DFT results

We ran r2SCAN+rVV10 on In₂HgSe₃ (space group P3m1) and found that its density is 6.19 g/cm³, its energy above competing phases is 126 meV/atom, its cohesive energy is 2.78 eV/atom and its states at Fermi level is 0.02 per eV per atom.

When GaAuTe (space group P3̄m1) is calculated with r2SCAN, the density is 7.32 g/cm³, the energy above competing phases is 162 meV/atom and the cohesive energy is 2.96 eV/atom.